Calculated properties

Within r2SCAN + harmonic transition-state theory, a Ge dangling bond (backed by two Ge and one O) near the interface of GeO2 on Ge(001) (0.9 Å into the Ge from interface 1, total charge 0, reaction: Ge-H + NH3 → Ge-NH2 + H2) (remark: one path at one site in one model; the bonds that change differ from those named; an end point may not be fully relaxed; may include a change elsewhere in the stack; more than one step, with one saddle converged; only H's modes are counted; no tunnelling; not checked against measurements) is found to have a ratio of reverse rate constants for H and D, kr(H)/kr(D), at 125 °C of 2.7 and a ratio of reverse rate constants for H and D, kr(H)/kr(D), at 400 °C of 2.3.